Compound, Space group, Case, Method, Result
GdNiSn₂ (100), Pnma, -, RPBE, adsorption energy of O by RPBE -1.68 eV; adsorption energy of C by RPBE 2.45 eV; adsorption energy of C less that of O by RPBE 4.13 eV
Co₉Ge₂Si (123), Immm, slab: large, RPBE, adsorption energy of O by RPBE 0.07 eV
Ir₂Ta, Pnma, -, RPBE, adsorption energy of O by RPBE -1.41 eV
Ag₈MgNi₂₁Pt₄₂ (0001), P3m1, slab: large, RPBE, adsorption energy of O by RPBE 2.44 eV; adsorption energy of OOH by RPBE 4.36 eV; adsorption energy of O less that of OOH by RPBE -1.92 eV